First-principles data

When CdCa₄F₁₀ [R-3m] is calculated with r2SCAN, the cadmium electric field gradient (Vzz) is -0.136 ×10²¹ V/m² and the EFG asymmetry parameter η at the Cd site is 0.00.
When AlLi₃Sb₂ [Ibam] is calculated with r2SCAN, the abs(CQ) for Sb is 184 MHz and the highest NQR transition frequency for Sb is 54.7 MHz.
We ran r2SCAN+U on CoKTeO₆ [P312] and found that its ΔEf is -1.1 eV/atom.
We ran r2SCAN on Pd2CuAgAu4 [P4/mmm] and found that its Pd-4d N(EF) per eV per Pd atom is 0.30, its Cu-3d N(EF) per eV per Cu atom is 0.10, its Ag-4d N(EF) per eV per Ag atom is 0.045 and its Au-5d N(EF) per eV per Au atom is 0.11.